## Ba$_2$TlNbO$_6$ [R-3], neutral Tl-on-Ba antisite defect (Tl$_{\mathrm{Ba}}$), 30-atom simulation cell, with respect to the elemental phases
MACE-MPA-0 (machine-learned potential) results
energy of formation: 5.02 eV